| Compound | Space group | Functional | Calculated band-gap energy [eV] |
|---|---|---|---|
| CuScAsCl | R3m | r2SCAN+D3(BJ)-ATM | 0.00 |
| PbMnS$_3$ | P6$_3$mc | DFT (LDA) | 0.00 |